Simulation summary

At the r2SCAN level, the 12 O atoms (those within 4 Å of the defect) at an O vacancy (charge 0; the missing O was bonded to 2 Ga and 2 Zn; nearest metals Ga at 1.4 Å, Zn at 1.6 Å, Zn at 2.3 Å, Ga at 2.4 Å and Zn at 3.5 Å) in am-InGaZnO<sub>4</sub> (remark: not checked against measurements; a learned potential made the glass) shows a mean initial-state chemical shift in O 1s binding energy with respect to the same sites in the defect-free host of 0.02 eV. At the r2SCAN level, the 14 non-hydroxyl O atoms (those within 4 Å of the defect) at interstitial H (charge +1; as a hydroxyl; nearest metals Zn at 2.6 Å, In at 2.6 Å, In at 2.8 Å, Zn at 2.8 Å and Ga at 3.0 Å) in amorphous In-Ga-Zn oxide (In:Ga:Zn = 1:1:2) (remark: not checked against measurements; a learned potential made the glass; without the cell's charged background, about 0.2 eV higher per unit of positive charge) shows a mean initial-state chemical shift in O 1s binding energy with respect to the same sites in the defect-free host of 0.01 eV. At the r2SCAN level, the 13 O atoms (those within 4 Å of the defect) at interstitial H (charge -1; as H on metal; nearest metals In at 1.8 Å, In at 1.9 Å, Ga at 2.8 Å, In at 3.4 Å and Ga at 3.5 Å) in amorphous oxide with a metal composition of In:Ga:Zn = 2:1:1 (remark: not checked against measurements; a learned potential made the glass; usually not the lowest form at this charge; without the cell's charged background, about 0.2 eV higher per unit of positive charge) shows a mean initial-state chemical shift in O 1s binding energy with respect to the same sites in the defect-free host of -0.10 eV. At the r2SCAN level, the 13 O atoms (those within 4 Å of the defect) at an O vacancy (charge 0; the missing O was bonded to 3 In and 1 Ga; nearest metals Ga at 1.8 Å, In at 2.0 Å, In at 2.4 Å, In at 2.5 Å and Ga at 3.5 Å) in amorphous oxide with a metal composition of In:Ga:Zn = 2:1:2 (remark: not checked against measurements; a learned potential made the glass) shows a mean initial-state chemical shift in O 1s binding energy with respect to the same sites in the defect-free host of 0.08 eV. At the r2SCAN level, the 13 O atoms (those within 4 Å of the defect) at an O vacancy holding one H (charge +1; as H on metal; the missing O was bonded to 1 Ga and 3 Zn; nearest metals Zn at 1.7 Å, Zn at 1.9 Å, Zn at 2.1 Å, Ga at 2.7 Å and In at 3.5 Å) in amorphous oxide with a metal composition of In:Ga:Zn = 1:2:1 (remark: not checked against measurements; a learned potential made the glass; without the cell's charged background, about 0.2 eV higher per unit of positive charge) shows a mean initial-state chemical shift in O 1s binding energy with respect to the same sites in the defect-free host of 0.20 eV. At the r2SCAN level, the 84 O atoms in amorphous In-Zn oxide (In:Zn = 1:2) (defect-free, quenched sample 1) (remark: not checked against measurements; a learned potential made the glass) shows an initial-state ΔBE(O 1s), avg. of the 5 atoms bonded to 2 In + 1 Zn vs. avg. of all O of -0.35 eV, an initial-state ΔBE(O 1s), avg. of the 22 atoms bonded to 2 In + 2 Zn vs. avg. of all O of -0.03 eV, an initial-state ΔBE(O 1s), avg. of the 10 atoms bonded to 3 In + 1 Zn vs. avg. of all O of -0.01 eV, an initial-state ΔBE(O 1s), avg. of the 4 atoms bonded to 1 In + 2 Zn vs. avg. of all O of -0.37 eV, an initial-state ΔBE(O 1s), avg. of the 32 atoms bonded to 1 In + 3 Zn vs. avg. of all O of 0.06 eV and an initial-state contribution to the oxygen 1s binding-energy shift, averaged over the 7 atoms bonded to 4 Zn and referenced to the average of all oxygen atoms of 0.19 eV. According to PBEsol on HSE06 geometries, the model's 11 O atoms bonded to one Ga, one In and one Zn in the amorphous InGa3Zn2O8 in a stack of a-Al<sub>2</sub>O<sub>3</sub>/a-InGa<sub>3</sub>Zn<sub>2</sub>O<sub>8</sub> stack (remark: atoms' shifts narrowly missed their lab check; one small model of the interface) has a mean initial-state O 1s binding energy shift relative to the average in the amorphous InGa<sub>3</sub>Zn<sub>2</sub>O<sub>8</sub> interior of -0.25 eV, a minimum O 1s binding-energy shift in the initial-state approximation, referenced to the mean line inside the amorphous InGa<sub>3</sub>Zn<sub>2</sub>O<sub>8</sub> layer of -0.65 eV and an upper end of the range of initial-state O 1s binding-energy shifts from the average line inside the a-InGa<sub>3</sub>Zn<sub>2</sub>O<sub>8</sub> of 0.06 eV.